First-principles data

[DFT-PBEsol] ZrNbN2 [Imma, no. 74], +0.5% uniaxial strain along [100]: near-Fermi-level density of states (DOS, window half-width ≈ 0.4 eV) = 0.384 states/eV per atom, strain energy per atom = 0.292 meV per atom, uniaxial tensile stress (negative in compression) = 1.796 GPa
[DFT-PBEsol] Mo7CrN8 [Pmm2, no. 25]: near-Fermi-level density of states (DOS, window half-width ≈ 0.4 eV) = 0.468 states/eV per atom